DFT results

formula	system	theory	remark	result
SiH3SiHSiH3 adsorbed on Co/Si-terminated CoSi(100) precovered with 4.3 PF3 per nm²	1.17 nm² cell	rev-vdW-DF2	an adsorbate has partly split	d(Si_ads–Co_surf), shortest 2.20 Å; shortest Si-Si bond length at the adsorbate/surface interface 2.54 Å; d(H_ads–Si_surf), shortest 1.67 Å; longest Si-H bond length in the adsorbate 1.75 Å; largest Si-Si bond length inside the adsorbate 2.91 Å
SiH₂Cl on the CO-modified CoSi₂(111) slab (silicon termination, initial CO surface density 3.6 per nm²)	surface cell area 1.12 nm²	rev-vdW-DF2	-	d(Si_ads–Co_surf), shortest 2.33 Å; shortest Si-Si bond length at the adsorbate/surface interface 2.82 Å; Si–H bond length in the adsorbate 1.50 Å; Si–Cl bond length in the adsorbate 2.12 Å